r²SCAN with semicore states predicts that an O atom (bonded to 1 In, 1 Ga and 1 Zn at 1.82 to 2.10 Å) (the higher in coupling of 2 such) in amorphous InGaZnO$_4$ (a-InGaZnO$_4$) (pristine, quenched model 5) (remark: such values missed their lab check; a learned potential made the glass) has a quadrupole coupling C_Q of ¹⁷O of 5.82 MHz.